Calculated properties

At the DFT-r2SCAN level, triclinic Bi$_4$Ta$_2$O$_{11}$ [P$\bar{1}$] shows a density of 9.22 g/cc, an E$_{hull}$ (compound itself excluded from the hull) of -2 meV/atom and a cohesive energy of 5.41 eV per atom. Experiment gives Bi4Ta2O11 (phase not stated) a density of 9.306 g/cm³ (from XRD lattice parameters). According to DFT-r2SCAN, HfTa3Co2 [Fmm2] has a density of 14.73 g/cc, an E$_{hull}$ (compound itself excluded from the hull) of 69 meV/atom, a cohesive energy of 6.77 eV per atom and a total density of states (TDOS) at E$_F$ of 0.83 per eV per atom.